orthorhombic Au1 I2 Rb3 (#71) | SG4 | harmonic mean of the directional hole effective masses 3.482 m₀
cubic Co1 Fe2 (#227) | DFT-PBEsol (remark: without LO-TO splitting) | highest-frequency Γ mode without LO–TO splitting 481 cm-1